A neutral Zn vacancy (site 2 of 2) in CaAu6Zn6 (space group C2/m) (26-atom cell, from the pure elements) was studied in SevenNet-l3i5 (machine-learned potential), where its E_f equals 0.63 eV.
Within DFT (PBEsol), a (100)-oriented Be2Zn3SSe4 surface (space group I-4m2, #119) (7.6 Å slab) is found to have an E_vac − E_VBM of 5.59 eV.
Ba2HfZrSn4O14 (space group C2) was studied in MACE-MPA-0 (machine-learned potential), where its ΔEf equals -2.40 eV per atom.
Within r²SCAN+rVV10+SOC, Ca2Pd2Bi (space group P4/mbm, #127) is found to have a ΔEf of -0.70 eV per atom.
SrCa2Te3 (space group P-3m1, #164) was studied in DFT (PBEsol), where its C13 equals 27.35 GPa, its C33 equals 62.15 GPa, its C44 equals 31.78 GPa, its Poisson's ratio (Hill) equals 0.244, its polycrystalline P-wave velocity equals 3.904 km s⁻¹ and its polycrystalline transverse sound velocity equals 2.273 km s⁻¹.
The (010) surface of RuAsSe (space group P21/c) (9.1 Å film) was studied in r2SCAN meta-GGA, where its mean NN distance equals 2.391 Å, its z_max − z_min of the slab's atomic positions equals 7.737 Å and its smallest interatomic separation equals 2.312 Å.
Within r2SCAN meta-GGA, a (110)-oriented Y3Au2Zn surface (space group P4/mmm, #123) (5.0 Å slab) is found to have an E_vac − EF of 3.37 eV.
Within HSE12, Al_i (q = 0) in Al4NPAs2 (space group Pmm2, #25) (32 atoms per supercell) is found to have a density of states within about 0.4 eV of the Fermi energy of 0.106 states/eV per atom.